First-principles data

When the reaction Ga(acac)* + Cl* + Hacac(g) → Ga(acac)2* + HCl(g) at a top Ga atom (originally bonded to 3 N and 2 Cl) on GaN(0001) with 3 Cl per 4 outermost Ga atoms (1.05 nm² cell) is calculated with RPBE//r²SCAN+rVV10 (remark: not checked against measurements; a state may be metastable; the polar slab has an unscreened field), the reaction energy of the ligand's uptake is 2.27 eV.
We ran HSE06-D3(BJ)//r²SCAN+rVV10 on the reaction Zr* + F* + C2H6(g) → Zr(C2H5)* + HF(g) at a top Zr atom (originally bonded to 6 F; already out on the surface, 6.4 Å from its lattice site) on fluorinated m-ZrO2(-111) with 18.0 F/nm² (in a rebuilt form of the surface, 1.33 nm² cell) (remark: not checked against measurements; includes a rearrangement of the surface; the surface has many rebuilt forms, and lower ones may exist; the surface is metastable, as it has a lower form) and found that its reaction energy of the ligand's uptake is 2.42 eV.
We ran rev-vdW-DF2//r²SCAN+rVV10 on the reaction GaCl3* + TMEDA(g) → GaCl3(TMEDA)* (TMEDA = tetramethylethylenediamine) at a top Ga atom (originally bonded to 3 O) on bare β-Ga2O3(010) (1.37 nm² cell) (remark: not checked against measurements; a state may be metastable; the surface is metastable, as it has a lower form) and found that its reaction energy of the ligand's uptake is -1.34 eV.
We ran HSE06-D3(BJ)//r²SCAN+rVV10 on the reaction Cu(PMe3)* + PMe3(g) → Cu(PMe3)2* at a top Cu atom (originally bonded to 3 Cl) on CuCl(110) (1.60 nm² cell) (remark: not checked against measurements; a state may be metastable; the whole slab distorted, so it may not be the real surface) and found that its reaction energy of the ligand's uptake is -1.19 eV.
When the reaction Zr* + N2H4(g) → Zr(N2H4)* at the added Zr atom (originally bonded to 6 F) on β-ZrF4(100) plus one ZrF4 formula unit (1.54 nm² cell) is calculated with ωB97M-V//r²SCAN+rVV10 (remark: not checked against measurements), the reaction energy of the ligand's uptake is -2.23 eV.
We ran rev-vdW-DF2//r²SCAN+rVV10 on the reaction Ca* + pyridine(g) → Ca(py)* (py = pyridine) at a top Ca atom (originally bonded to 7 F) on CaF2(111) (1.52 nm² cell) (remark: not checked against measurements) and found that its reaction energy of the ligand's uptake is -0.61 eV.
We ran rev-vdW-DF2//r²SCAN+rVV10 on the reaction YCl3(NH3)* + NH3(g) → YCl3(NH3)2* at a top Y atom (originally bonded to 5 O) on clean bixbyite Y2O3(111) (1.94 nm² cell) (remark: not checked against measurements; a state may be metastable) and found that its reaction energy of the ligand's uptake is -0.38 eV.
We ran RPBE//r²SCAN+rVV10 on the reaction Hf(NMe2)* + F* + Ga(NMe2)3(g) → Hf(NMe2)2* + GaF(NMe2)2(g) at a top Hf atom (originally bonded to 6 F) on HfF4(-111) (1.78 nm² cell) (remark: not checked against measurements; a state may be metastable) and found that its reaction energy of the ligand's uptake is 0.40 eV.
We ran r²SCAN+rVV10 on the reaction ZnCl* + F* + HCl(g) → ZnCl2* + HF(g) at a top Zn atom (originally bonded to 5 F) on ZnF2(101) (1.32 nm² cell) (remark: not checked against measurements; a state may be metastable) and found that its reaction energy of the ligand's uptake is -0.27 eV.
We ran rev-vdW-DF2//r²SCAN+rVV10 on the reaction Sn* + F* + CF3COOH(g) → Sn(CF3COO)* + HF(g) at a top Sn atom (originally bonded to 6 F) on SnF4(001) (1.65 nm² cell) (remark: not checked against measurements) and found that its reaction energy of the ligand's uptake is 0.11 eV.
We ran r²SCAN+rVV10 on the reaction Ga(HCOO)2* + F* + HCOOH(g) → Ga(HCOO)3* + HF(g) at a top Ga atom (originally bonded to 6 F) on sixfold-coordinated site on GaF3(01-12) (2.01 nm² cell) (remark: not checked against measurements; a state may be metastable) and found that its reaction energy of the ligand's uptake is -0.02 eV.
We ran r²SCAN+rVV10 on the reaction Co* + Cl* + H2(g) → CoH* + HCl(g) at the added Co atom (originally bonded to 4 Cl) on CoCl2(10-14) slab with one more CoCl2 unit (1.49 nm² cell) (remark: not checked against measurements) and found that its reaction energy of the ligand's uptake is 1.18 eV.
When the reaction La* + en(g) → La(en)* (en = ethylenediamine) at a top La atom (originally bonded to 8 Cl) on LaCl3(10-10) (1.96 nm² cell) is calculated with rev-vdW-DF2//r²SCAN+rVV10 (remark: not checked against measurements), the reaction energy of the ligand's uptake is -1.81 eV.
When the reaction Pb(acac)* + F* + Sn(acac)2(g) → Pb(acac)2* + SnF(acac)(g) at a top Pb atom (originally bonded to 7 F) on β-PbF2(111) (1.35 nm² cell) is calculated with ωB97M-V//r²SCAN+rVV10 (remark: not checked against measurements; a state may be metastable; may include a rearrangement of the surface), the reaction energy of the ligand's uptake is 0.00 eV.